With r2SCAN, we obtain for TiNi6P (space group P4/mmm) a cell volume per atom of 11 Å^3/atom.

Calculations on Pt2B (space group P4/mmm) with revTPSS (remark: doubtful: it includes the strain energy of another functional's geometry) yield an E_f of -0.1 eV per atom.